the aqueous cleavage of the Sn-O bond of Sn(OH)3-OSn(OH)3 (a cluster model of SnO2) by HO2⁻ (keeping its O-O bond), 3 further explicit waters, etchant at 1 mol/L, a path on which the metal first binds the new group
functional: ωB97M-V/SMD//B3LYP-D4
remark: this method missed its lab check; no saddle was found, so a constrained structure stands in for it; includes the metal's uptake of water; the metal may hold too few waters; forms with a further bridge, which can be much lower, were left out
Gibbs energy ΔG of the Sn–O bond-breaking transition state TS3 at 25 °C referenced to infinitely separated reactants: -103.2 kJ mol⁻¹

hydrolysis of the Si–O bond in the SiO₂ cluster model Si(OH)₂F-OSiH₃ by H2O in aqueous solution, 1 further explicit water, in pure water, associative path
functional: ωB97M-V/SMD//B3LYP-D4
remark: this method missed its lab check; in ωB97M-V/SMD it lies below a neighboring minimum, so is no barrier from that side
Gibbs energy ΔG of the Si–O bond-breaking transition state TS3 at 25 °C referenced to infinitely separated reactants: 50.4 kJ mol⁻¹

oxidation of the Zn–S bond in the ZnS cluster model Zn(OH)(H₂O)₂-SH by Br₂ in aqueous solution, 3 further explicit waters, etchant at 1 mol/L, multistep oxidation
functional: ωB97M-V/SMD//B3LYP-D4
remark: this method missed its lab check; the vibrations don't confirm a saddle; includes the metal's uptake of water; the metal may hold too few waters
TS3 free energy referenced to the free reactants (Zn-Br bond making, 25 °C): -134.6 kJ mol⁻¹

scission of the boron–oxygen bond of B(OH)F-OSi(OH)₃, a cluster model of borosilicate glass, by HF plus HCl in water, 3 further explicit waters, etchant at 1 mol/L, its parts already together, associative path
functional: LC-ωPBE-D3(BJ)/SMD//B3LYP-D4
remark: this method missed its lab check; no saddle was found, so a constrained structure stands in for it
ΔG(TS3, B–O cleavage + H transfer) vs. separated reactants at 25 °C: 28.0 kJ mol⁻¹

scission of the Si-N bond of SiF₃-NHSiH₃ (a Si3N4 model cluster) by OH⁻ in aqueous solution, 2 further explicit waters, etchant at 1 mol/L, associative path
functional: r2SCAN-D4/SMD//B3LYP-D4
remark: this method missed its lab check; in ωB97M-V/SMD it lies below a neighboring minimum, so is no barrier from that side
ΔG(TS3, Si–N cleavage + H transfer) vs. separated reactants at 25 °C: -36.9 kJ mol⁻¹

H₃O⁺-assisted hydrolysis of Si(OSiH₃)F₂–OSiH₃ (a cluster mimicking SiO₂) at the Si–O bond in water, 2 further explicit waters, etchant at 1 mol/L, associative path
functional: LC-ωPBE-D3(BJ)/SMD//B3LYP-D4
remark: this method missed its lab check; probably too high, as the hydronium must stay beside the bond
ΔG(TS3, Si–O cleavage + H transfer) vs. separated reactants at 25 °C: 86.3 kJ mol⁻¹
ΔG of the product complex vs. separated reactants (25 °C): 50.6 kJ mol⁻¹

reaction of H₃PO₄ with SiF₃–N(CH₃)₂ (model compound for SiCN) that cleaves the Si–N linkage in aqueous solution, 3 further explicit waters, etchant at 1 mol/L, associative path
functional: ωB97M-V/SMD//B3LYP-D4
remark: this method missed its lab check; in ωB97M-V/SMD it lies below a neighboring minimum, so is no barrier from that side
ΔG(TS3, H transfer) vs. separated reactants at 25 °C: -64.5 kJ mol⁻¹

reaction of HF with In(OH)₂(H₂O)–AsH₂ (model compound for InAs) that cleaves the In–As linkage in aqueous solution, no further explicit waters, etchant at 1 mol/L, a path on which the metal first binds the new group
functional: r2SCAN-D4/SMD//B3LYP-D4
remark: this method missed its lab check; in ωB97M-V/SMD it lies below a neighboring minimum, so is no barrier from that side; includes the metal's uptake of water; the metal may hold too few waters
Gibbs energy ΔG of the In–As bond-breaking transition state TS3 at 25 °C referenced to infinitely separated reactants: 20.1 kJ mol⁻¹

aqueous-phase Si-C oxidation of SiF₃-CH₂SiH₃ (cluster model of either SiC or SiCO) by HO₂⁻, 3 further explicit waters, etchant at 1 mol/L, multistep oxidation
functional: ωB97M-V/SMD//B3LYP-D4
remark: this method missed its lab check; probably too high, as this functional overestimates saddles with a long O-O bond
Gibbs energy of the third transition state relative to the separated reactants (C-O forms, Si-C breaks, O-O breaks and H transfer, 25 °C): 81.7 kJ/mol

the aqueous cleavage of the Si-N bond of Si(SiH3)2(NH2)-NHSiH3 (a cluster model of silicon-rich nitride) by F⁻, 3 further explicit waters, etchant at 1 mol/L, associative path
functional: ωB97M-V/SMD//B3LYP-D4
remark: this method missed its lab check; no saddle was found, so a constrained structure stands in for it
Gibbs energy ΔG of the Si–N bond-breaking transition state TS3 at 25 °C referenced to infinitely separated reactants: 77.9 kJ mol⁻¹

H₃O⁺-assisted hydrolysis of Si(OH)₂F–OSi(OH)₃ (a cluster mimicking SiO₂) at the Si–O bond in water, 2 further explicit waters, etchant at 1 mol/L, associative path
functional: PBE0-D3(BJ)/SMD//B3LYP-D4
remark: this method missed its lab check; in ωB97M-V/SMD it lies below a neighboring minimum, so is no barrier from that side; probably too high, as the hydronium must stay beside the bond
ΔG(TS3, Si–O cleavage + H transfer) vs. separated reactants at 25 °C: 77.7 kJ mol⁻¹

aqueous oxidation of the Si-Si bond of SiF3-SiF3 (a cluster model of silicon) by peracetic acid, 3 further explicit waters, etchant at 1 mol/L, multistep oxidation
functional: PBE0-D3(BJ)/SMD//B3LYP-D4
remark: this method missed its lab check; in ωB97M-V/SMD it lies below a neighboring minimum, so is no barrier from that side
ΔG(TS3, H transfer) vs. separated reactants at 25 °C: 0.5 kJ mol⁻¹